Computed values

crystal, case, method, result
rock-salt Al0.75Sc0.25N with 18.8% Hf substitution and 6.25% compensating cation vacancies (both per cation site), "stress-free, one quasi-random Al24Sc12Hf9N48 cell", r2SCAN+rVV10, CN_eff(N) 5.3; average length of bonds to N 2.115 Å
zinc blende AlN with Zn on 6.25% of the cation sites and Mo on 2.08% of the cation sites, "stress-free, one quasi-random Al44Zn3MoN48 cell", r2SCAN+rVV10, CN_eff(N) 3.9; average length of bonds to N 1.895 Å
wurtzite GaN with Ca on 16.7% of the cation sites and Ti on 16.7% of the cation sites, "(0001) film at 0% biaxial strain, one quasi-random Ga32Ca8Ti8N48 cell", r2SCAN+rVV10, CN_eff(N) 3.5; average length of bonds to N 1.962 Å
wurtzite AlN with Mg on 16.7% of the cation sites and Ti on 16.7% of the cation sites, "(0001) film at -2% biaxial strain, one quasi-random Al32Mg8Ti8N48 cell", r2SCAN+rVV10, CN_eff(N) 3.8; average length of bonds to N 1.900 Å
"Al0.67Sc0.33N in the flat-layer P6_3/mmc-type hexagonal structure (planarity imposed), 16.7% of cation sites occupied by B", "clamped to the wurtzite phase's (0001) plane at -3% biaxial strain, one quasi-random Al24Sc16B8N48 cell", r2SCAN+rVV10, CN_eff(N) 2.5; average length of bonds to N 1.722 Å
wurtzite Al0.67Sc0.33N with Ga on 16.7% of the cation sites, "(0001) film at +3% biaxial strain, one quasi-random Al24Sc16Ga8N48 cell", r2SCAN+rVV10, CN_eff(N) 3.8; average length of bonds to N 1.979 Å
wurtzite GaN with Sr on 25% of the cation sites and Ge on 25% of the cation sites, "stress-free, one quasi-random Ga24Sr12Ge12N48 cell", r2SCAN+rVV10, CN_eff(N) 3.0; average length of bonds to N 1.935 Å
P21/c-phase ZrO2 with 6.25% of the cation sites taken by Ta and 3.12% of the anion sites taken by N, "stress-free, one quasi-random Zr30Ta2O62N2 cell", r2SCAN+rVV10, CN_eff(N) 3.6; average length of bonds to N 2.126 Å
"Al0.83Sc0.17N (wurtzite), Lu content 8.33% of cation sites", "stress-free, one quasi-random Al36Sc8Lu4N48 cell", r2SCAN+rVV10, CN_eff(N) 3.8; average length of bonds to N 1.935 Å
"Al0.67Sc0.33N (wurtzite), B content 8.33% of cation sites", "(0001) film at -2% biaxial strain, one quasi-random Al28Sc16B4N48 cell", r2SCAN+rVV10, CN_eff(N) 3.1; average length of bonds to N 1.829 Å
wurtzite Al0.67Sc0.33N in which Ca replaces 6.25% of the cations and 2.08% of the N sites are left vacant for charge compensation, "stress-free, one quasi-random Al29Sc16Ca3N47 cell", r2SCAN+rVV10, CN_eff(N) 3.7; average length of bonds to N 1.957 Å
wurtzite GaN with Ca on 16.7% of the cation sites and Si on 16.7% of the cation sites, "(0001) film at +2% biaxial strain, one quasi-random Ga32Ca8Si8N48 cell", r2SCAN+rVV10, CN_eff(N) 3.3; average length of bonds to N 1.918 Å
Y-doped rocksalt Al0.67Sc0.33N with 8.33% of the cation sites substituted, "stress-free, one quasi-random Al28Sc16Y4N48 cell", r2SCAN+rVV10, CN_eff(N) 5.6; average length of bonds to N 2.125 Å
"Al0.83Sc0.17N in the flat-layer P6_3/mmc-type hexagonal structure (planarity imposed), 8.33% of cation sites occupied by Ga", "stress-free, one quasi-random Al36Sc8Ga4N48 cell", r2SCAN+rVV10, CN_eff(N) 4.6; average length of bonds to N 1.982 Å
Y-doped rocksalt Ga0.75Sc0.25N with 16.7% of the cation sites substituted, "stress-free, one quasi-random Ga28Sc12Y8N48 cell", r2SCAN+rVV10, CN_eff(N) 5.3; average length of bonds to N 2.168 Å
antipolar Pbca Hf0.5Zr0.5O2 co-doped with 6.25% Nb on the cation sublattice and 3.12% N on the anion sublattice, "stress-free, one quasi-random Hf15Zr15Nb2O62N2 cell", r2SCAN+rVV10, CN_eff(N) 3.8; average length of bonds to N 2.107 Å; CN_eff(O) 3.4; average length of bonds to O 2.136 Å